- BaPdTe (P-6m2), neutral Te vacancy (site 2 of 2), 36-atom cell: rev-vdW-DF2 theoretical gap between filled and empty levels 0.000 eV
- monoclinic Y$_4$Se$_3$O$_2$ (C2/m), S substitutional on Se (6-fold site), 1 in 9: PET-OMat-S (machine-learned potential) substitution energy -0.56 eV